Calculated properties

| Formula | Space group | Case | Functional | Remark | Result |
|---|---|---|---|---|---|
| Sc2SnP | R-3m | - | LAK | - | density of states within about 0.2 eV of the Fermi energy 0.340 states/eV per atom; ⟨v_F⟩ 5.486 10⁵ m/s |
| TaNb2Si6 | C222, no. 21 | - | TPSS | - | density of states within about 0.2 eV of the Fermi energy 0.368 states/eV per atom |
| MgHfPd | P4/nmm, no. 129 | - | DFT-HSE06 | - | density of states within about 0.2 eV of the Fermi energy 0.473 states/eV per atom |
| Y2BiO2 | I4/mmm, no. 139 | uniaxial strain ∥ [100]: +3% | DFT-r2SCAN | - | density of states within about 0.2 eV of the Fermi energy 0.123 states/eV per atom |
| CdSe | Fm-3m, no. 225 | biaxially strained by +2% in the (001) plane | r2SCAN+D3(BJ) | - | density of states within about 0.2 eV of the Fermi energy 0.170 states/eV per atom; ⟨v_F⟩ 3.110 10⁵ m/s; elastic strain energy 6.713 meV per atom; ⟨σ_∥⟩ (tension positive) 2.490 GPa |
| HfVCN | P-6m2 | on the lattice of HfNbCN | BLYP | doubtful: the average over energy may be far from the value at the Fermi level itself, and can even change the other way | density of states within about 0.2 eV of the Fermi energy 0.236 states/eV per atom |
| Fe2IrZn | P4/mmm, no. 123 | - | AM05 | - | density of states within about 0.2 eV of the Fermi energy 0.652 states/eV per atom; ⟨v_F⟩ 3.941 10⁵ m/s; spin polarisation near the Fermi level -28.65 %; largest single-site spin moment (m_max) 2.741 μB |
| Zn2Cu | P4/nmm, no. 129 | biaxially strained by -3.6% in the (001) plane | DFT-PBEsol | - | density of states within about 0.2 eV of the Fermi energy 0.216 states/eV per atom |
| MoIr5 | Cmmm, no. 65 | at 12 GPa | DFT-HSE06 | - | density of states within about 0.2 eV of the Fermi energy 0.481 states/eV per atom |
| NbRh3Ge2 | P4/mmm, no. 123 | - | DFT-PBEsol | - | density of states within about 0.2 eV of the Fermi energy 0.851 states/eV per atom; G_H 44.45 GPa; VRH-averaged elastic modulus E 125.0 GPa; elastic constant C11 261.4 GPa; elastic constant C12 174.9 GPa; elastic constant C13 219.8 GPa |
| C15 NbCr2 | Fd-3m | +1.6% uniaxial strain along [001], other dimensions held | AM05 | - | density of states within about 0.2 eV of the Fermi energy 1.172 states/eV per atom; elastic strain energy 3.336 meV per atom; stress along the uniaxial loading direction (positive for tension) 5.136 GPa |
| CaZrPt2Al | I-4m2, no. 119 | - | DFT-r2SCAN | - | density of states within about 0.2 eV of the Fermi energy 0.728 states/eV per atom; free-carrier plasma energy averaged over all directions 3.669 eV; Drude plasma frequency for light polarized in the basal plane 3.860 eV; Drude ħω_p (c-axis component) 3.254 eV; (ρλ)_avg over directions 15.06 10⁻¹⁶ Ω m²; ρλ perpendicular to the c-axis 13.46 10⁻¹⁶ Ω m² |